First-principles data

At the DFT (PBEsol) level, ScNiSn [P63mc] shows a calculated bandgap of 0.00 eV.

According to HSE06 hybrid DFT, MnCoPtAl [F-43m] has a calculated bandgap of 0.00 eV.

At the r2SCAN meta-GGA level, Nb2Sn [Cmmm] (remark: without LO-TO splitting) shows a top zone-centre optical mode of 248 cm^-1.

At the MGGAC level, trigonal Mg$_{2}$Hg$_{4}$Se$_{5}$Te [P3m1, #156] (remark: doubtful: the gap is so narrow that the bands may be inverted) shows an electron effective mass m* of 0.09 m₀.